crystal; system; functional; remark; energy barrier for the surface reaction from the adsorbed initial state [eV]
elementary step NH2N* + * → NHN* + H* on Ir(100); -; rev-vdW-DF2; this method missed its lab check; 0.82
the reaction AlH3(N(CH3)3)* → AlH2(N(CH3)3)* + H* on Rh(111) precovered with 1.9 acac per nm²; 1.57 nm² cell, acac: acetylacetonate; RPBE//rev-vdW-DF2; "it may split as it lands; the top lies below the separated reactants or products"; -0.08